Calculations on the (100) surface of BaVNiAs2 [I-4m2] (7.9 Å film) with PBEsol yield a N(E) within ~0.2 eV of EF of 0.503 states/eV per atom, a near-EF spin polarization of 70.74 % and a highest spin magnetic moment among all atomic sites of 1.561 μB. Calculations on La2C2O [C2/c, no. 15] with r²SCAN yield a N(E) within ~0.2 eV of EF of 0.361 states/eV per atom, a VRH shear modulus G of 28.50 GPa, a Young's modulus (Voigt–Reuss–Hill average) of 76.22 GPa, a Poisson's ratio (Voigt–Reuss–Hill average) of 0.337, a polycrystalline longitudinal sound velocity of 4.587 km s⁻¹ and a transverse wave speed cT in a polycrystalline solid of 2.272 km s⁻¹. With SG4, we obtain for an atomically thin sheet of CoPtSe4 [C2/m, no. 12] (1 layer thick) a N(E) within ~0.2 eV of EF of 0.774 states/eV per atom. With r²SCAN, we obtain for a (010) film of ScPdAu4 (about 9 Å thick (on the ordered crystal's own axes)) a N(E) within ~0.2 eV of EF of 0.488 states/eV per atom. Calculations on a (010)-oriented surface of ScTa2Ru [Immm, no. 71] (t_film = 6.7 Å) with r²SCAN yield a N(E) within ~0.2 eV of EF of 1.001 states/eV per atom. With r²SCAN+SOC, we obtain for Y4SiGeS2 [I-4m2, no. 119] a N(E) within ~0.2 eV of EF of 0.156 states/eV per atom. Calculations on a (100)-oriented surface of SrScSn [P4/nmm, no. 129] (t_film = 9.5 Å) with LDA yield a N(E) within ~0.2 eV of EF of 1.412 states/eV per atom. With AM05, we obtain for a (10-10)-oriented surface of Hf3Pd2In3 [P-62m, no. 189] (t_film = 6.4 Å) a N(E) within ~0.2 eV of EF of 0.901 states/eV per atom. With TM, we obtain for the (010) surface of TiIr2 [Cmmm] (11.8 Å film) a N(E) within ~0.2 eV of EF of 0.757 states/eV per atom. With r²SCAN, we obtain for a (10-10)-oriented surface of YIrBi [P-62m, no. 189] (t_film = 13.1 Å) a N(E) within ~0.2 eV of EF of 0.532 states/eV per atom. Calculations on a (10-10)-oriented surface of Ca6PdBi2 [P-62m, no. 189] (t_film = 21.7 Å) with r²SCAN+SOC yield a N(E) within ~0.2 eV of EF of 0.593 states/eV per atom. Calculations on a (110)-oriented surface of Mg4ZnSn3 [P4/mmm, no. 123] (t_film = 11.3 Å) with rev-vdW-DF2 yield a N(E) within ~0.2 eV of EF of 0.400 states/eV per atom. Calculations on a (110)-oriented surface of Mg3Ir2Ag [P4/mmm, no. 123] (t_film = 6.7 Å) with PBEsol yield a N(E) within ~0.2 eV of EF of 0.800 states/eV per atom. Calculations on the (110) surface of CaY2Ru [P4/mmm] (12.0 Å film) with rev-vdW-DF2 (remark: doubtful) yield a N(E) within ~0.2 eV of EF of 0.927 states/eV per atom. With r²SCAN, we obtain for MgAg2Cu [Fm-3m] a N(E) within ~0.2 eV of EF of 0.286 states/eV per atom and an average Fermi velocity of 12.73 10⁵ m/s. Calculations on Ba2GaAsP [Pmmn] with r²SCAN+SOC yield a N(E) within ~0.2 eV of EF of 0.350 states/eV per atom. Calculations on a (10-10)-oriented surface of D019 WIr3 (t_film = 19.0 Å) with HISS (remark: doubtful) yield a N(E) within ~0.2 eV of EF of 0.460 states/eV per atom. With r²SCAN, we obtain for the (100) surface of Sr2MgIn2 [P4/mbm] (15.8 Å film) a N(E) within ~0.2 eV of EF of 0.735 states/eV per atom. With PBEsol, we obtain for a (110)-oriented surface of TiNb2CN2 [I4/mmm, no. 139] (t_film = 8.7 Å) a N(E) within ~0.2 eV of EF of 0.423 states/eV per atom. Calculations on TaCu [P4/nmm] with vdW-DF3-opt1 yield a N(E) within ~0.2 eV of EF of 0.768 states/eV per atom and an average Fermi velocity of 4.507 10⁵ m/s. Calculations on a (110)-oriented surface of CaMgY2 [P4/mmm, no. 123] (t_film = 10.6 Å) with r²SCAN yield a N(E) within ~0.2 eV of EF of 1.229 states/eV per atom. With r²SCAN, we obtain for a (11-20)-oriented surface of HfZrBiSb [P-3m1, no. 164] (t_film = 6.2 Å) a N(E) within ~0.2 eV of EF of 0.513 states/eV per atom. Calculations on the (110) surface of MgPdAuZn [F-43m] (11.1 Å film) with LDA (remark: doubtful) yield a N(E) within ~0.2 eV of EF of 0.362 states/eV per atom. Calculations on a (110)-oriented surface of Hf4ZrCo5 [P4/mmm, no. 123] (t_film = 8.8 Å) with HSE06 (remark: doubtful) yield a N(E) within ~0.2 eV of EF of 0.480 states/eV per atom and a highest spin magnetic moment among all atomic sites of 1.611 μB. Calculations on Rh3Pt [P4/mmm, no. 123] with LDA yield a N(E) within ~0.2 eV of EF of 1.371 states/eV per atom and an average Fermi velocity of 4.011 10⁵ m/s. With r²SCAN+SOC, we obtain for a (010)-oriented surface of Pd3Ag2Sn [Cmmm, no. 65] (t_film = 12.3 Å) a N(E) within ~0.2 eV of EF of 0.248 states/eV per atom. With mBEEF, we obtain for NbRh3 [Pm-3m, no. 221] a N(E) within ~0.2 eV of EF of 0.468 states/eV per atom and an average Fermi velocity of 5.680 10⁵ m/s. Calculations on a (110)-oriented surface of Ti2MnIn [P4/mmm, no. 123] (t_film = 8.5 Å) with WC yield a N(E) within ~0.2 eV of EF of 0.796 states/eV per atom. Calculations on a (110)-oriented surface of Ti3GaO [Cmcm, no. 63] (t_film = 5.9 Å) with SG4 yield a N(E) within ~0.2 eV of EF of 1.040 states/eV per atom. With r²SCAN+rVV10, we obtain for a (11-20)-oriented surface of CoPtGe4 [R-3m, no. 166] (t_film = 6.1 Å) a N(E) within ~0.2 eV of EF of 0.562 states/eV per atom. Calculations on a (110)-oriented surface of MgRhCoSi [F-43m, no. 216] (t_film = 4.1 Å) with LDA yield a N(E) within ~0.2 eV of EF of 0.966 states/eV per atom. Calculations on an atomically thin sheet of TaFeTe2 [P3m1, no. 156] (2-layer slab) with r²SCAN+rVV10 yield a N(E) within ~0.2 eV of EF of 0.210 states/eV per atom, a near-EF spin polarization of -92.47 % and a highest spin magnetic moment among all atomic sites of 1.477 μB.